Computed values

GGA-PBE run on Sn2Si5 (Imma) finished: density of electronic states g(E) within roughly 0.4 eV on either side of the Fermi level = 0.196 states/eV per atom
r²SCAN+D4 run on In2AlSb3 (C222) finished: theoretical band gap = 0.6 eV
MACE-MPA-0 (machine-learned potential) run on Ta2Al3C4 (P63/mmc) finished: B0 = 236 GPa
GGA-PBEsol run on Hf2GeSi3 (C2) finished: ΔEf = -0.6 eV atom⁻¹